Simulation summary

Q: What does r2SCAN give for LiSrYS₃ in C2/m?
A: The electron effective mass along [010] is 0.31 m_0, the electron m* (∥ c) is 0.40 m_0 and the electron effective mass perpendicular to the bc plane is 0.99 m_0.

Task: estimate the r2SCAN result for Na₃PaSn₂S₆ in C2/m.
Answer: m_e* (19° from [100]) 46 m_0

Q: What does r2SCAN give for Li2Nb4O11 in C2/c?
A: The conduction-band effective mass normal to the (001) plane is 1.0 m_0, the electron effective mass along [010] is 1.7 m_0 and the effective electron mass in the a direction is 1.9 m_0.

Q: What does r²SCAN+U give for Ba2UVO6 in R-3m?
A: The ab-plane effective electron mass is 2.9 m_0 and the electron m* (∥ c) is 2.1 m_0.

Q: What does r2SCAN give for ErS₂ in P2₁/c?
A: The electron m* (∥ c) is 0.31 m_0, the electron effective mass along [010] is 0.32 m_0 and the effective electron mass in the a direction is 0.55 m_0.

Task: estimate the r²SCAN+rVV10 result for CsRb₂Pb₂Br₇ in C2/m.
Answer: effective electron mass in the a direction 0.22 m_0, electron effective mass along [010] 0.23 m_0 and conduction-band effective mass normal to the (001) plane 14 m_0

Task: estimate the r2SCAN result for YAuOS in P222₁.
Answer: electron m* (∥ c) 0.62 m_0 and effective electron mass in the a direction 0.79 m_0

Task: estimate the r²SCAN+rVV10 result for Ba2GaSbS5 in Pnma.
Answer: electron effective mass along [010] 0.39 m_0, electron m* (∥ c) 0.71 m_0 and effective electron mass in the a direction 1.0 m_0